Calculated properties

We ran r2SCAN on Rb3TlV2O8 (P-3m1) and found that its formation energy per atom is -2.19 eV per atom. When HgIn₄I₂Cl₂ (C2/m) is calculated with r2SCAN+rVV10, the formation energy per atom is -0.64 eV per atom. When Au₂SnTe₃ (C2/m) is calculated with r2SCAN+rVV10, the formation energy per atom is -0.03 eV per atom. When TbCoH₄ (Cmcm) is calculated with r2SCAN, the formation energy per atom is -0.54 eV per atom. When K₃NpO₄(OH)₂ (Pccn) is calculated with r2SCAN, the formation energy per atom is -2.11 eV per atom. When Ti₃O₅ (Cmc2₁) is calculated with r2SCAN+U, the formation energy per atom is -3.22 eV per atom. In the lab, Ti3O5 (β) shows a formation enthalpy of -585 kcal/mol (298 K). We ran r2SCAN+U on CuCdCr₄O₈ (I-4m2) and found that its formation energy per atom is -2.01 eV per atom. When YSc₃Al₄ (Pmma) is calculated with r2SCAN, the formation energy per atom is -0.45 eV per atom. When C₉H₁₃FN₆O₃ (P-1) is calculated with r2SCAN+rVV10, the formation energy per atom is -0.42 eV per atom. We ran r2SCAN+rVV10 on InSnSe₃ (P-31m) and found that its formation energy per atom is -0.48 eV per atom. When Cu2GaAl2 (Pmmn) is calculated with r2SCAN, the formation energy per atom is -0.16 eV per atom. We ran r2SCAN+rVV10 on Rb3In2Sb3 (Cmcm) and found that its formation energy per atom is -0.50 eV per atom. When Cu₂(HF)₂(HF₂)F₂ (C2/c) is calculated with r2SCAN+U, the formation energy per atom is -1.61 eV per atom. When Hf2ZrTaN4 (P2/m) is calculated with r2SCAN, the formation energy per atom is -1.68 eV per atom. When SrEuTiO4 (I4mm) is calculated with r2SCAN, the formation energy per atom is -3.35 eV per atom. We ran r2SCAN+rVV10 on Sc₂In₃UTe₆ (C2/m) and found that its formation energy per atom is -0.90 eV per atom. When Sc₄Rh₂CuZn (R-3m) is calculated with r2SCAN, the formation energy per atom is -0.68 eV per atom. When CaIrGe (Pnma) is calculated with r2SCAN, the formation energy per atom is -0.73 eV per atom. When Mo₄Ir₅Zn (P4/mmm) is calculated with r2SCAN, the formation energy per atom is -0.32 eV per atom. We ran r2SCAN+rVV10 on LaGd3O4Br4 (Amm2) and found that its formation energy per atom is -3.24 eV per atom. When VW₆Mo (Cmmm) is calculated with r2SCAN, the formation energy per atom is -0.05 eV per atom. We ran r2SCAN+U on Sr₆MnO₈ (Fm-3m) and found that its formation energy per atom is -2.81 eV per atom. When BaAgAu (P-6m2) is calculated with r2SCAN, the formation energy per atom is -0.58 eV per atom. We ran r2SCAN on Mg₂SiS₄ (I-42m) and found that its formation energy per atom is -1.27 eV per atom.